Simulation summary

## hexagonal CuAg6Sn2 in P-62m
r²SCAN results
remark: doubtful: the k-mesh, or the interpolation on it, may be too coarse
density of states within about 0.2 eV of the Fermi level: 0.226 states/eV per atom

## cubic WIrCoCu in F-43m, pressure: 6 GPa
PBEsol+SOC results
net magnetic moment: 0.25 μB per atom

## monoclinic In4NP2As in Pm
GFN1-xTB (tight binding) results
volume: 24.3 Å³ per atom

## tetragonal mercury(I) iodide (HgI) in I4/mmm
rev-vdW-DF2 results
hole mass (harmonic mean over directions): 0.514 m_e

## Zr5TiGa2C2 in Amm2
r²SCAN results
calculated band gap: 0.00 eV

## monoclinic NiGeF4 in C2/c, pressure: 3 GPa
LDA results
net magnetic moment: 0.33 μB per atom

## rhombohedral Li2KAsI6 in R-3
HSE06 results
remark: doubtful
mean electron effective mass: 2.10 electron masses

## monoclinic Ta8NbV5 in Pm, ε_[100] = -2%, uniaxial
r²SCAN results
density of states within about 0.4 eV of the Fermi level: 1.400 states/eV per atom
energy relative to the unstrained cell: 2.069 meV/atom
uniaxial stress, positive in tension: -1.988 GPa

## PdAuAg2Sn6 in P2, +1.6% uniaxial strain along [100]
r²SCAN results
mean transverse strain: -0.649 %

## G-phase MnAl12
r²SCAN results
volume: 15.6 Å³ per atom

## ZrCo3Al2 in P4/mmm
RPA@PBEsol results
remark: doubtful: it includes the strain energy of another functional's geometry
formation energy: -0.36 eV per atom

## tetragonal HfRh4Cu2Si in P4/mmm
optB88-vdW results
density of states within about 0.2 eV of the Fermi level: 0.553 states/eV per atom

## trigonal Cd3Hg2ZnTe6 in P3m1, (0001)-plane biaxial strain: +2.4%
TASK results
calculated smallest direct gap: 0.816 eV

## orthorhombic VPb2 in Fddd
SevenNet-l3i5 (machine-learned potential) results
formation energy: 0.28 eV per atom

## scheelite calcium tungsten oxide, (100)-plane biaxial strain: +3%
DD-PBE0 results
calculated smallest direct gap: 6.397 eV

## hexagonal MgZrTe2 in P63/mmc, pressure: 1 GPa
MS2 results
volume: 24.4 Å³ per atom

## InHO in P-1
LDA results
remark: doubtful: it relaxed to a cell whose proportions differ from the given one's by over 8%
calculated band gap: 0.27 eV

## alpha-titanium(III) chloride in R-3
LDA results
calculated band gap: 0.00 eV

## hexagonal HfSb in P63/mmc
PET-OMAD-S (machine-learned potential) results
formation energy: -0.48 eV per atom

## monoclinic K2Hg2STeSe in Cm
LDA results
remark: doubtful: it includes the strain energy of another functional's geometry
formation energy: -0.66 eV per atom

## tetragonal HfTi4W5 in P4/mmm
HSE06 results
density of states within about 0.2 eV of the Fermi level: 1.212 states/eV per atom
elastic constant C11: 215.3 GPa
elastic constant C12: 137.3 GPa
elastic constant C13: 203.8 GPa
elastic constant C33: 219.3 GPa
elastic constant C44: 29.43 GPa

## tetragonal MnFeZrGe2 in I-4m2, pressure: 6 GPa
r²SCAN results
density of states within about 0.2 eV of the Fermi level: 0.491 states/eV per atom
spin polarisation near the Fermi level: 42.38 %
largest spin moment on one atom: 2.801 μB

## tetragonal Y3CoAg2 in P4/mmm
r²SCAN results
net magnetic moment: 0.11 μB per atom

## triclinic BSeS in P-1
LDA results
hole mass (harmonic mean over directions): 0.739 m_e
shear modulus (Hill average): 12.35 GPa
Young's modulus (Hill average): 30.40 GPa
Poisson's ratio (Hill average): 0.231